## platinum boride Pt₂B, slab model of the (010) surface, ca. 8 Å thick, outermost platinum exchanged for palladium
hybrid DFT (HSE06) results
remark: doubtful
electronic density of states near the Fermi level (within about 0.2 eV): 0.248 states/eV per atom

## hafnium nickel telluride HfNi₂Te₃ [C2/m], (001) surface, 7.1 Å thin film
DFT (PBEsol) results
electronic density of states near the Fermi level (within about 0.2 eV): 0.743 states/eV per atom

## B19 MoRh
DFT (LDA) results
electronic density of states near the Fermi level (within about 0.2 eV): 0.773 states/eV per atom
average v_F: 5.174 10⁵ m/s

## Rh4Ni3Ge [I4/mmm], (100) surface, 7.6 Å film
DFT (PBEsol) results
electronic density of states near the Fermi level (within about 0.2 eV): 1.595 states/eV per atom
spin polarization P close to the Fermi level: -17.08 %
highest spin magnetic moment among all atomic sites: 0.504 Bohr magnetons

## Se [Pm-3m], (111) surface, 16.1 Å film
vdW-DF3-opt1 results
remark: doubtful
electronic density of states near the Fermi level (within about 0.2 eV): 0.577 states/eV per atom

## MgZr2Ir3 [P4/mmm], (110) surface, 9.3 Å film
DFT (LDA) results
electronic density of states near the Fermi level (within about 0.2 eV): 0.328 states/eV per atom

## V-Ru compound V₅Ru₂ [C2/m]
DFT (LDA) results
electronic density of states near the Fermi level (within about 0.2 eV): 0.674 states/eV per atom

## Mg-Sc-Rh compound Mg₃Sc₄Rh [P4/mmm], (110) surface, 11.5 Å thin film
r2SCAN+D3(BJ)-ATM results
remark: doubtful: the cells may be in different spin or electronic states, so their differences needn't come from the stated change
electronic density of states near the Fermi level (within about 0.2 eV): 0.795 states/eV per atom
spin polarization P close to the Fermi level: -0.51 %

## Rh-Ni-Al compound Rh₂NiAl₃ [P4/mmm], (110) surface, 8.4 Å thin film
DFT (r2SCAN) results
electronic density of states near the Fermi level (within about 0.2 eV): 0.404 states/eV per atom

## Fe-Ir compound Fe₅Ir [Cmmm], (100) surface, 8.1 Å thin film
DFT (r2SCAN) results
electronic density of states near the Fermi level (within about 0.2 eV): 0.664 states/eV per atom
spin polarization P close to the Fermi level: -54.04 %
highest spin magnetic moment among all atomic sites: 2.977 Bohr magnetons

## Ti-V-Cr-Mn compound TiVCrMn [F-43m], (110) surface, 4.1 Å thin film
DFT (r2SCAN) results
electronic density of states near the Fermi level (within about 0.2 eV): 1.445 states/eV per atom

## Mg-Zn-Al compound Mg₂Zn₃Al₂ [C2/m], (100) surface, 9.1 Å thin film
PBEsol+D3(BJ) results
electronic density of states near the Fermi level (within about 0.2 eV): 0.300 states/eV per atom

## Ti-Cu compound TiCu₈ [I4/mmm]
DFT (r2SCAN) results
electronic density of states near the Fermi level (within about 0.2 eV): 0.669 states/eV per atom

## Mg-Ag-Cu compound MgAgCu₂ [I4/mmm]
r2SCAN+SOC results
electronic density of states near the Fermi level (within about 0.2 eV): 0.285 states/eV per atom
average v_F: 11.84 10⁵ m/s

## strontium copper oxide SrCuO₂, slab model of the (100) surface, film thickness ~9 Å
hybrid DFT (HSE06) results
electronic density of states near the Fermi level (within about 0.2 eV): 0.214 states/eV per atom

## Ag₂V₃S₆Te [P-62m], (10-10) surface, 4.7 Å thin film
hybrid DFT (HSE06) results
electronic density of states near the Fermi level (within about 0.2 eV): 0.299 states/eV per atom

## In-Ga-Sn compound In₆GaSn₂ [C2/m], (100) surface, 18.6 Å thin film
BEEF-vdW results
remark: doubtful
electronic density of states near the Fermi level (within about 0.2 eV): 0.474 states/eV per atom

## Sr-Au-Zn compound SrAu₂Zn₂ [P4/nmm]
DFT (PBEsol) results
remark: doubtful: the k-mesh, or the interpolation on it, may be too coarse
electronic density of states near the Fermi level (within about 0.2 eV): 0.447 states/eV per atom

## lanthanum bismuth sulfide La₃Bi₂S [P-3m1]
DFT (r2SCAN) results
electronic density of states near the Fermi level (within about 0.2 eV): 0.383 states/eV per atom

## molybdenum boride MoB, slab model of the (100) surface, ca. 8 Å thick, outermost molybdenum exchanged for tantalum
optB86b-vdW results
electronic density of states near the Fermi level (within about 0.2 eV): 0.639 states/eV per atom

## Ti3VC2Sb2 [P3m1], (11-20) surface, 4.8 Å film
DFT (LDA) results
electronic density of states near the Fermi level (within about 0.2 eV): 0.651 states/eV per atom

## V-Rh-Ga compound VRh₂Ga [P4/mmm]
DFT (r2SCAN) results
electronic density of states near the Fermi level (within about 0.2 eV): 0.627 states/eV per atom
average v_F: 4.707 10⁵ m/s

## Y2PtAl [P4/mmm], (110) surface, 5.0 Å film
DFT (r2SCAN) results
electronic density of states near the Fermi level (within about 0.2 eV): 1.171 states/eV per atom

## YMnAu4 [P4/mmm], (110) surface, 10.0 Å film
hybrid DFT (HSE06) results
electronic density of states near the Fermi level (within about 0.2 eV): 0.414 states/eV per atom
spin polarization P close to the Fermi level: -14.59 %
highest spin magnetic moment among all atomic sites: 4.603 Bohr magnetons